| Crystal | Symmetry | Theory | Energy separation between the two highest valence bands [eV] |
|---|---|---|---|
| Zn(HF)₂(AsF₆)₂ | No. 2 | r²SCAN+rVV10 | 0.00 |
| Sc2(SO3)3 | P63/m | r²SCAN | 0.00 |
| BiInAl₂Se₆ | No. 15 | r²SCAN+rVV10 | 0.19 |
| C₁₅H₁₃Cl₂NO₂ | No. 2 | r²SCAN+rVV10 | 0.06 |
| Na4BaPd3F12 | Im-3 | r²SCAN | 0.01 |
| Li2RuCdH6 | Cm | r²SCAN | 0.31 |
| KRhZnH₆ | No. 149 | r²SCAN | 0.00 |
| Cs₃GeAsSe₅ | No. 14 | r²SCAN+rVV10 | 0.00 |
| In₂GaI₃ | No. 71 | r²SCAN+rVV10 | 0.83 |
| Na₅Nd₄Ge₄O₁₆F | No. 82 | r²SCAN | 0.00 |
| RbIn4Br5 | I4/m | r²SCAN+rVV10 | 0.37 |
| InPSeS3 | P1 | r²SCAN+rVV10 | 0.57 |
| Li₄RuH₆ | No. 167 | r²SCAN | 0.00 |
| Ba₉La₃Mg₅Nb₇O₃₆ | No. 25 | r²SCAN | 0.00 |
| Ba₃CaPa₂O₉ | No. 164 | r²SCAN | 0.09 |
| K₄Au₂BiAs | No. 38 | r²SCAN+rVV10 | 0.55 |
| CaAg₂SiSe₄ | No. 23 | r²SCAN+rVV10 | 1.71 |
| KF3 | P212121 | r²SCAN | 0.00 |
| LiPmS₂ | No. 166 | r²SCAN | 0.16 |
| C₇H₅N₅ | No. 11 | r²SCAN+rVV10 | 0.03 |
| orthorhombic CaTa₂O₆ | - | r²SCAN | 0.00 |
| AlBr₂Cl | No. 38 | r²SCAN+rVV10 | 0.56 |
| Cs2Bi2ZnS5 | Pnma | r²SCAN+rVV10 | 0.00 |
| SmBO3 | P-1 | r²SCAN | 0.10 |